Calculated properties

1. bare RuAl(110), P atom (in HP; bonded to H, and to 2 Ru of the surface) of reacted PH3 (split into HP (on Ru) and 2 × H (on Ru)), coverage 1.00 per nm²: RPBE ΔSCF on r2SCAN+rVV10 geometries (remark: not checked against measurements; other products may be lower) shift in P 2p3/2 core ionisation energy (binding energy plus adsorbate-free surface work function) relative to phosphorus attached to 3 H in PH₃ gas -3.36 eV
2. amorphous phase of In-Ga-Zn-O with 1:3:6 cation stoichiometry, O atom (bonded to 1 Ga and 3 Zn; 2.62 Å from the defect) at interstitial H (charge -1; as H on metal; nearest metals Zn at 1.6 Å, Ga at 2.4 Å, Zn at 2.8 Å, Zn at 2.9 Å and Zn at 3.0 Å): r2SCAN (remark: not checked against measurements; a learned potential made the glass; usually not the lowest form at this charge; without the cell's charged background, about 0.2 eV higher per unit of positive charge; with the core hole its sign may differ) O 1s binding energy shift without final-state effects, relative to the O average in the defect-free film -0.09 eV, defect-induced initial-state shift in the O 1s binding energy of the same atom -0.08 eV